Simulation summary

Formula, Symmetry, Functional, Remark, Result
V6PdSi, Pm-3, DFT-r2SCAN, -, average Bader charge of V 0.55 e; average Bader charge of Pd -1.85 e; average Bader charge of Si -1.47 e
Ca₂MgZn₃Al₄, P-4m2, DFT-r2SCAN, "metallic, and in good metals electrons carry most of the heat", Pugh's ductility index (B/G) 1.79; longitudinal wave velocity 5.56 km/s; transverse wave speed c_T 3.14 km/s; average sound speed v_avg 3.50 km/s; Θ_D 383 K; amorphous limit of the lattice thermal conductivity 0.89 W/m-K
CaFeAl₃, Pm-3m, r2SCAN+SOC, -, spin magnetization μ₀M 0.12 T
Sc₃SnTe₂, C2/m, r2SCAN+rVV10, -, Im ε_inter at ħω = 3 eV 9.0; Im ε_inter at ħω = 5 eV 8.2